[PBEsol0] KCrAs2S7 [C2]: calculated band-gap energy = 2.8 eV
[PBEsol] nitratine (NaNO3), substitutional Si impurity at the N site, 1-in-6 replacement: substitution energy = -3.1 eV
[PBE0+D3(BJ)] 2H-InAs, (10-10) slab, 7.5 Å slab: ionization potential (IP) = 5.6 eV [measured: InAs (F-43m): ionisation energy 5.3 eV (photoemission threshold)]
[HSE06@PBE] Ga3 S2 Se1 [C2/m], isolated sheet, 1L: calculated smallest direct gap = 3.205 eV
[r²SCAN] Mo [Im-3m], (110) surface, 15.6 Å film: surface energy γ = 3.1 J m⁻² [measured: Mo (Im-3m): mean surface energy 1.96 J/m² (at melting point)]
[PBE] Si6 Ta2 W1 [C222], (001) slab, 6.5 Å slab: near-Fermi-level density of states (DOS, window half-width ≈ 0.2 eV) = 0.767 states/eV per atom
[PBE] Ga5P4As [Imm2]: volume per atom = 21 Å³ per atom
[PBEsol] shandite (Ni3Pb2S2): lattice parameter a = 5.559 Å, c-axis lattice parameter = 13.52 Å [measured: a = 5.591, c = 13.579 Å (shandite)]
[PBEsol] Al1 In1 N1 Sb1 [P3m1], (11-20) slab, 9.7 Å slab: near-Fermi-level density of states (DOS, window half-width ≈ 0.2 eV) = 0.119 states/eV per atom
[PBE] Cr1 Nb1 Se4 [Pmn2_1], isolated sheet, 1L (remark: doubtful: it includes the strain energy of another functional's geometry): enthalpy of formation = -0.7 eV/atom
[HSE06] zinc-blende SiGe [F-43m]: calculated band-gap energy = 1.1 eV [measured: Si0.5Ge0.5 (alloy, amorphous): optical gap 1.45 eV (film, hydrogenated a-Si,Ge:H, about 50 at.% Ge, glow discharge, Tauc plot)]
[PBE] alpha-WB [I4_1/amd]: near-Fermi-level density of states (DOS, window half-width ≈ 0.4 eV) = 0.303 states/eV per atom